First-principles data

* silver iodide (Ag₂I₃) [R3̄c], at p = 1.5 GPa: r2SCAN meta-GGA dilatation ΔV/V -4.070 %
* Ga4Sn3Pb [I-42m], at 1 GPa: DFT (PBEsol) dilatation ΔV/V -1.795 %